With DFT-r2SCAN, we obtain for a (111)-oriented surface of Sr-Mg-Pt compound SrMg₁₁Pt (C2/m) a surface energy σ of 0.73 J m⁻².
Calculations on the (201) surface of Hf2NbGe2 (P4/mbm) with r²SCAN+rVV10 yield a surface energy σ of 2.29 J m⁻².
With r²SCAN+rVV10, we obtain for a (20-1)-oriented surface of In₂Se₅ (indium selenide) (C2/m) a surface energy σ of 0.16 J m⁻².
Calculations on a (110)-oriented surface of pyrochlore Tl₂Ru₂O₇ with DFT-r2SCAN yield a surface energy σ of 0.98 J m⁻².